DFT results

| crystal | symmetry | case | functional | lowest optical phonon frequency at Γ (imaginary shown as negative) [cm^-1] | average electronic part of the relative permittivity | long-wavelength refractive index n_∞ averaged over polarisation directions |
|---|---|---|---|---|---|---|
| orthorhombic yttrium scandate | Imma | P = 15 GPa | r2SCAN meta-GGA | -120.3 | 4.393 | 2.096 |